At the TASK level, substitutional aluminum (Al_In) with additional hydrogen near the a-HfO2/a-In3GaZn2O8 heterointerface (in the amorphous In3GaZn2O8, 3.3 Å away from interface 1) (remark: one site in one model; shallow levels aren't counted) shows an equilibrium charge state over the entire bandgap of amorphous In3GaZn2O8 of 1 e.

According to r²SCAN, oxygen vacancy near the a-Al2O3/a-In3GaZn2O8 interface (in the amorphous Al2O3, 2.2 Å away from interface 1) (remark: one site in one model; shallow levels aren't counted; a nearby site is lower; a lower state of another sort isn't counted; a lower structure may be missing) has an equilibrium charge state over the entire bandgap of amorphous In3GaZn2O8 of 2 e.